First-principles data

[r²SCAN] Co2ZrAl (space group Fm-3m), (100) slab, half a layer of Co termination above ZrAl: E_surf = 2.56 J/m2
[r2SCAN+rVV10] HgGa4As4Se (space group R3m), (11-20) slab, HgGa4As4Se termination above HgGa4As4Se: E_surf = 0.70 J/m2
[r2SCAN+rVV10] ordered Mg0.2Hg0.4Cd0.4Se (space group I-4m2), (100) slab, MgHg2Cd2Se5 termination above MgHg2Cd2Se5: E_surf = 0.43 J/m2
[r²SCAN] PrAu2In (space group Fm-3m), (110) surface, ending in PrAu2In over PrAu2In: E_surf = 0.95 J/m2
[r²SCAN] TbRuB2 (space group Pnma), (100) slab, Ru termination above 2 B: E_surf = 2.23 J/m2
[r²SCAN] In2Sn3S7 (space group P2_1/m), (102) slab, S termination above S and InSnS2: E_surf = 0.20 J/m2
[r2SCAN+rVV10] Ba2SiS4 (space group Pnma), (101) slab, 2 S termination above Ba and S: E_surf = 0.63 J/m2
[r²SCAN] La6N3SeS2 (space group C2/m), (11-2) slab, 3 La termination above N3SeS2: E_surf = 0.62 J/m2
[r2SCAN+U] BaNi(SO4)2 (space group C2/m), (100) slab, O termination above O and S: E_surf = 0.45 J/m2
[r²SCAN] ternary skutterudite Rh2Ge3Se3 (space group R-3), (01-12) slab, half a layer of Rh4Ge2Se2 termination above 2 Se: E_surf = 1.09 J/m2
[r²SCAN] ZrRh4Zn2Ga (space group P4/mmm), (001) surface, ending in half a plane of ZnGa over 2 Rh: E_surf = 2.22 J/m2
[r²SCAN] delafossite YCuO2 (space group R-3m), (01-15) slab, half a layer of YO2 termination above Cu: E_surf = 1.18 J/m2